Computed values

r²SCAN+rVV10 and r²SCAN gives orthorhombic Au₂GeS₃ (space group Cmc2₁, orthorhombic) (remark: signs depend on the cell's orientation) a piezo coefficient d15 of 2.4 pC/N, a piezo coefficient d24 of -2.2 pC/N, a piezo coefficient d31 of 1.4 pC/N, a piezo coefficient d32 of -1.7 pC/N and a piezo coefficient d33 of 2.5 pC/N.